* interstitial F hopping along the Σ3 (112)[1-10] symmetric tilt grain boundary in RuAl with the CsCl structure: RPBE (remark: not checked against measurements) segregation energy of the defect from the RuAl lattice interior (negative = trapped at the boundary) -1.27 eV
* adsorbed H atom on the Si-terminated TaSi2(10-12) surface precovered with 17.7 Ta atoms/nm², periodic surface cell of 1.53 square nanometres: rev-vdW-DF2 (remark: the layer has a lower arrangement that the search missed) adsorbate net charge from Bader charge analysis -0.56 e, adsorption-induced work function change 0.02 eV, highest adsorbate normal-mode frequency (harmonic approximation) 1221 1/cm
* antipolar o-ZrO2 (Pbca) with 6.25% Lu cation substitution compensated by 1.56% vacancies on the O sublattice, in-plane lattice fixed to the polar phase's (111) plane at +2% biaxial strain, most stable orientation of this phase, one Zr30Lu2O63 special quasirandom structure: DFT (LDA) (remark: not checked against measurements) relative energy with respect to the ferroelectric Pca2_1 film -4.4 meV per formula unit
* a Si dangling bond (backed by two N and one O) with P in place of the Si near the interface of Si2N2O on Si(001), 3.5 Å into the amorphous Si2N2O from interface 1: HISS (remark: one site in one model; shallow levels aren't counted) charge state stable for all Fermi levels in the Si band gap 0.00 e
* α-cristobalite SiO2(101) surface with 4.9 single silanol groups per nm², band of the Si-O stretch of OH bonded to Hf and Si (one mode per cell) at the reacting site before the step O-HfCl3* + NH3 → O-HfCl2(NH2)* + HCl (earlier: HfCl4 binds at O-H and loses Cl as HCl), slab model with a cell area of 1.6 nm²: DFT-PBEsol (remark: not checked against measurements; less sure, as it couples to atoms that were held) infrared band strength per cell for out-of-plane polarisation 40 km/mol
* NH2 adsorbed on Ge(111), with one H on each top Ge atom, coverage 0.80 per nm², reacted: NH3 (with H from the surface, unbound): HSE06-D3//r2SCAN+rVV10 (remark: not checked against measurements; other products may be lower) reaction energy for chemisorption from the gas, with reaction at the surface (negative = exothermic) -1.95 eV
* a-InGaZnO (In:Ga:Zn = 5:1:6), Ga atom (neighbours O at 1.79, 1.81, 1.89 and 1.92 Å; nearest metal Zn at 2.66 Å), quenched structure 6, no defects: LAK ΔSCF on r2SCAN geometries (remark: not checked against measurements; a learned potential made the glass) ΔBE(Ga 2p) relative to the Ga mean in the defect-free film -0.21 eV
* wurtzite GaN (P63mc), Sc on Ga's site next to interstitial N, charge +1, spin 1, about Cs symmetry, nucleus: N with 1 N at 1.26 Å, 1 Ga at 1.93 Å and 1 Sc at 2.12 Å, part of the defect and with the most spin: DFT-HSE06 ¹⁴N isotropic hyperfine coupling constant 11.7 MHz, ¹⁴N dipolar HFCC A_dip (A∥ = A_iso + 2A_dip) -12.0 MHz, ¹⁴N quadrupole coupling constant e²qQ/h -0.83 MHz, electric field gradient asymmetry parameter 0.47, local spin population from Voronoi analysis 0.859 electrons, site-projected net spin of s character (PAW sphere) 0.018 electrons
* m-hafnium(IV) oxide, S–Al defect pair (S_O–Al_Hf), charge +3, at a 3-fold site of O, C1 symmetry, local vibrational mode: the 2nd highest of 2, mainly a stretch of O-S: HSE06 at r2SCAN's lattice (remark: its lab check passed, but had no case like this; may lie within the host's longitudinal optical band) harmonic frequency ω 893 1/cm
* amorphous In-Ga-Zn oxide (In:Ga:Zn = 2:3:1), mean spectrum of 8 random O atoms, defect-free, quenched sample 5, 1 eV broadening, energy scale calibrated to ZnO's measured peak: LAK with a full core hole on r2SCAN geometries (remark: such values missed their lab check; a learned potential made the glass) rising-edge energy at 0.25 Mb in the O K-edge absorption spectrum 531.89 eV, centroid energy of the O K-edge absorption spectrum between 528 and 548 eV 538.57 eV, energy of the 1st of 2 peaks in the oxygen K-edge X-ray absorption spectrum 534.4 eV, energy position of oxygen K-edge XANES peak 2 of 2 537.0 eV
* Sr/Ti co-substituted GaN in the layered hexagonal phase, kept flat, with cation-site fractions of 25% and 25%, respectively, cell and ions relaxed to zero stress, single Ga24Sr12Ti12N48 SQS cell: r2SCAN+rVV10 effective coordination number of gallium 3.5, mean Ga bond length 1.964 Å, effective coordination number of strontium 4.7, mean Sr bond length 2.465 Å, effective coordination number of titanium 3.9, mean Ti bond length 1.959 Å
* Hf(CH3O)(MeCp)2(CH3)(NH) adsorbed on Hf/N-terminated HfN(100): rev-vdW-DF2 (remark: this method missed its lab check; some starts fell apart, so it may be short-lived) energy of formation from Hf(s), CH4(g), H2O(g), NH3(g) and H2(g) 8.64 eV
* hydrogen diffusion from below toward the Mo(100) surface, θ_H = 1.3 nm⁻², IS: lowest subsurface minimum at depth ≤ 2.15 Å, FS: lowest on-surface minimum, tunneling factor omitted: rev-vdW-DF2 + harmonic transition-state theory (remark: this method missed its lab check; rough, as the saddle is mainly a motion of other atoms) decadic logarithm of the 200 °C rate coefficient in s⁻¹ 12.8, decadic logarithm of the 300 °C rate coefficient in s⁻¹ 12.9, decadic logarithm of the 400 °C rate coefficient in s⁻¹ 13.0
* metathesis reaction GeCl3CH3 + Al(CH3)3 → GeCl2(CH3)2 + Al(CH3)2Cl in the gas phase: PW6B95-D3(BJ)//ωB97X-D3(BJ) (remark: not checked against measurements) enthalpy change of the reaction at 298 K -101.6 kJ/mol
* (CH3)3CNH2* on CH2CHCHCH2-precovered Ru(0001), 2.0 CH2CHCHCH2 nm⁻², periodic surface cell of 1.02 square nanometres: optB88-vdW//rev-vdW-DF2 (remark: the same calculation in rev-vdW-DF2 missed its lab check on clean surfaces) energy of adsorption (negative = exothermic) -1.22 eV, adsorption energy difference from the bare surface (positive if weaker) 0.26 eV
* added helium atom in amorphous W2N, one cell, migration-limiting saddle on the easiest endless route, neighbours W 1.74 Å, N 1.86 Å, N 1.98 Å, zero-point energy not included: RPBE on rescaled r2SCAN geometries (remark: not checked against measurements; for H in metallic glasses such barriers are mostly above the measured ones; a learned potential made the glass) permeation barrier per He atom with respect to He gas 4.37 eV, activation energy for diffusion 3.34 eV
* F⁻ attack on the germanium model cluster Ge(GeH3)(OH)2-GeH3 with Ge–Ge bond rupture in aqueous solution, 6 additional explicit water molecules, 1 M etchant, associative mechanism: LC-ωPBE-D3(BJ)/SMD//B3LYP-D4 (remark: this method missed its lab check) Gibbs energy ΔG of the post-reactive complex relative to the reactants at infinite separation (25 °C) 38.5 kJ/mol
* third transition state in the aqueous cleavage of the B-N bond of B(NH2)2-NHB(NH2)2 (a cluster model of boron nitride) by H3PO4, 3 further explicit waters, etchant at 1 mol/L, associative path; at this point: H transfer: B3LYP-D4/C-PCM length of the B–N bond to the leaving group 1.587 Å, magnitude of the imaginary wavenumber 659 1/cm
* 4H-carborundum, complex of F in an interstitial position and vanadium on the Si site, polytype: 4H, charge: -2, electron spin: 1, site: hexagonal Si, symmetry: ~Cs: PBEsol on HSE06 geometries combined contribution of all carbon atoms to the net spin magnetisation 0.07 electrons, combined contribution of all fluorine atoms to the net spin magnetisation 0.04 electrons, combined contribution of all silicon atoms to the net spin magnetisation 0.24 electrons, combined contribution of all vanadium atoms to the net spin magnetisation 1.65 electrons
* gaseous CaMe, name: methylcalcium: binary-encounter-Bethe (BEB) theory on G0W0 levels//ωB97X-D3(BJ) (remark: not checked against measurements) total cross section for ionization by electron impact at 50 eV 9.14 Å², total cross section for ionization by electron impact at 70 eV 8.65 Å², total cross section for ionization by electron impact at 100 eV 7.71 Å², total cross section for ionization by electron impact at 200 eV 5.45 Å², total cross section for ionization by electron impact at 500 eV 2.94 Å², total cross section for ionization by electron impact at 1000 eV 1.72 Å²
* amorphous Ni50Zr50 with one Zr atom replaced by Bi, average over sites: PBEsol on r2SCAN geometries (remark: the same calculation in r2SCAN missed its lab check; a learned potential made the glass; only 2 sites gave a value; sites were chosen for an easy hop of the host's atom) vacancy-hop activation energy relative to Zr self-diffusion (migration barrier difference minus binding energy) -0.09 eV
* interstitial H in amorphous In-Zn oxide (In:Zn = 5:1), mean over sites: HISS + transition-state theory with r2SCAN prefactors (remark: a learned potential made the glass; not checked against measurements; in r2SCAN it would probably ionise first at most sites; a larger cell would probably lower r2SCAN's barrier at some sites) log10 rate constant (s⁻¹) at 100 °C for M–H → M′–H transfer over the lowest barrier, q = -1 0.7
* the aqueous cleavage of the Sc-O bond of Sc(OH)2(H2O)-OSc(OH)2(H2O) (a cluster model of Sc2O3) by HCl, 3 further explicit waters, etchant at 1 mol/L, its parts already together, a path on which the metal first binds the new group: ωB97M-V/SMD//B3LYP-D4 (remark: this method missed its lab check; the metal has fewer neighbors than in many solids, so may react far more easily than its film; the metal may hold too few waters; ωB97M-V's barriers on metals are below measured ones; forms with a further bridge, which can be much lower, were left out) gas-phase electronic energy component of the Gibbs free energy of activation at 25 °C 22.8 kJ/mol, implicit solvation term in ΔG‡ (25 °C) 22.9 kJ/mol, ΔZPE‡ at 25 °C -1.5 kJ/mol, thermal contribution to the activation enthalpy (excluding zero-point energy) at 25 °C -4.2 kJ/mol
* aqueous cleavage of the Si-O bond of SiH2(SiH3)-OH (a cluster model of silicon) by acid hydrolysis with H3O⁺, 3 additional explicit water molecules, 1 M etchant, associative mechanism: r2SCAN-D4/SMD//B3LYP-D4 (remark: this method missed its lab check; in ωB97M-V/SMD it lies below a neighboring minimum, so is no barrier from that side; probably too high, as the hydronium must stay beside the bond) G(TS1) − G(separated reactants) for Si–O bond formation with H transfer at 25 °C 37.5 kJ/mol, ΔG(separated reactants → TS2) for Si–O bond cleavage with transfer of hydrogen at 25 °C 44.6 kJ/mol
* amorphous InGaO_x (In/Ga = 2/1), hydroxyl's H at interstitial H (charge -1; with two electrons trapped on metals): DFT-r2SCAN (remark: such values missed their lab check, which had only other elements; a learned potential made the glass; most sites may ionize in a larger cell; some sites aren't minima in HSE06; some sites include a lasting rearrangement of the glass; most sites are probably less stable than at charge +1) mean magnitude of the ²H quadrupolar coupling constant C_Q over 33 sites 0.241 MHz, ²H quadrupole coupling e²qQ/h (C_Q), smallest magnitude among 33 sites 0.156 MHz, max abs(C_Q) for ²H over 33 sites 0.296 MHz, standard deviation (1σ) of the magnitude of the ²H quadrupolar coupling constant C_Q over 33 sites 0.041 MHz, magnitude of the ²H quadrupole coupling constant C_Q (e²qQ/h), mean of 5 sites whose O bonds to 2 In 0.271 MHz, site-averaged ²H NMR quadrupolar coupling magnitude C_Q (10 sites whose oxygen is bonded to 2 indium and 1 gallium neighbours) 0.232 MHz
* rhodium aluminide (No. 221), V_Al–I complex, I coordination: 8 Rh + 6 Al, incl. E_f of the Al vacancy, μ_I from I2(g), μ_Al from elemental Al: r2SCAN+rVV10 on rescaled r2SCAN geometries (remark: not checked against measurements) solution energy without ZPE correction 6.96 eV, zero-point-corrected dissolution energy (zero-point term from r²SCAN) 6.98 eV
* the reaction SiHF* → SiF* + H* on Co/Si-terminated CoSi2(110): RPBE//rev-vdW-DF2 reaction barrier measured from the adsorbed reactant 0.15 eV
* one Ag adatom on strained Rh(111) (ε_xx = ε_yy = +3%): transition-state theory on r2SCAN+rVV10 with PBEsol's prefactor (remark: not checked against measurements; the slab's magnetism may be an artefact; only a scale, as the barrier is under 3 kT) site-to-site jump frequency per path along the easiest direction at 100 °C 7.2e+10 s⁻¹, site-to-site jump frequency per path along the easiest direction at 250 °C 1.7e+11 s⁻¹, site-to-site jump frequency per path along the easiest direction at 400 °C 2.6e+11 s⁻¹
* titanium(IV) carbide (No. 225), vacancy-mediated migration of Rh, replacing carbon, with a carbon-site vacancy as its partner: PBEsol on r2SCAN geometries (remark: not checked against measurements) vacancy–solute binding energy, positive for attraction 0.46 eV
* amorphous InGaZnO4 capped with amorphous SiO2, added Cl atom (bonded to 1 Zn at 2.43 Å and 2 In at 2.72 to 2.75 Å; 2.5 Å into the amorphous InGaZnO4 from the interface) at an O vacancy with added Cl (charge +1; 2.5 Å into the amorphous InGaZnO4 from the interface) in a stack: PBEsol ΔSCF on HSE06 geometries (remark: atoms' shifts narrowly missed their lab check; one small model of the interface; includes a wider rearrangement of the stack) Cl 2p3/2 photoelectron binding energy E_b (from the a-InGaZnO4 valence-band top, scale anchored to one experimental line) 197.80 eV
* amorphous Ga-Zn oxide (Ga:Zn = 1:1), O atom (neighbours Ga at 1.82 Å (which has 3 O), Ga at 1.89 Å (4 O), Zn at 1.93 Å (3 O); 2.92 Å from the defect) at an O vacancy (charge +2; the missing O was bonded to 2 Ga and 2 Zn; nearest metals Ga at 2.5 Å, Zn at 2.6 Å, Zn at 3.0 Å, Ga at 3.1 Å and Zn at 3.1 Å): LAK with a full core hole on r2SCAN geometries (remark: such values missed their lab check; a learned potential made the glass) ΔE_onset (O K-edge XAS, relative to the same atom without the defect) -0.22 eV, centre-of-gravity shift of the O K-edge absorption spectrum with respect to the same atom in the defect-free cell -0.02 eV
* reaction Cu(hfac)(vtms)* → Cu(vtms)* + hfac* on Al/Cu-terminated η2-CuAl(001) (axes b < c < a), hfac: hexafluoroacetylacetonate, vtms: vinyltrimethylsilane, SiC5H12: RPBE//rev-vdW-DF2 (remark: it probably has a faster way to split) reaction barrier measured from the adsorbed reactant 0.04 eV, transition-state energy referenced to the vapor-phase reactant -1.22 eV